Computed values

## GaP (P63/mmc)
r2SCAN results
remark: doubtful: it includes the strain energy of another functional's geometry
energy relative to the zinc blende structure: 507.8 meV/atom

## CdS (P63/mmc)
TPSS results
remark: doubtful: it includes the strain energy of another functional's geometry
energy relative to the zinc blende structure: 100.8 meV/atom

## BeS (Fm-3m)
PBE results
energy relative to the zinc blende structure: 559.2 meV/atom

## rock-salt SiC (Fm-3m)
PET-OMAD-S (machine-learned potential) results
energy relative to the zinc blende structure: 659.7 meV/atom